Simulation summary

| compound | space group | method | phonon-limited resistivity at 300 K along the best direction [μΩ cm] | ratio of the highest to the lowest resistivity by direction | phonon-limited resistivity at 77 K by Ziman's formula [μΩ cm] | rise of the phonon-limited resistivity with temperature at 300 K [% per K] | Drude lifetime of the electrons at 300 K [fs] | plasma energy in PBEsol [eV] |
|---|---|---|---|---|---|---|---|---|
| Y3HgC | Imma | PBEsol | 101.27 | 1.79 | 24.31 | 0.362 | 6.9 | 2.36 |